DFT results

Compound, Space group, Theory, Formation energy from the elements [eV atom⁻¹]
RbCd(NO2)3, R3, r2SCAN+rVV10, -0.76
orthorhombic chromium molybdate, -, r2SCAN+U, -2.06
Hf4SiN2, Cmcm, r²SCAN, -1.35
Ba3Fe2O6, I4/mmm, r2SCAN+U, -2.46
YMnIr, Imma, r2SCAN+rVV10, -0.66
Ru2IrO6, P321, r²SCAN, -1.03
Cd16Zn8TeSe16S7, Pm, HSEsol, -0.77
SmCuO2, R-3m, r²SCAN, -2.50